Calculated properties

Crystal & Symmetry & Method & Density of electronic states g(E) within roughly 0.4 eV on either side of the Fermi level [states/eV per atom] \\
\hline
ZrNi6Ge3Si3 & P-6m2, hexagonal & PW91 & 0.593 \\